r²SCAN predicts that stannite CuMn2InSe4 has a m_e* of 0.23 m₀.

HSE gives orthorhombic Cd2SbPO6 in Cmcm a m_e* of 0.79 m₀.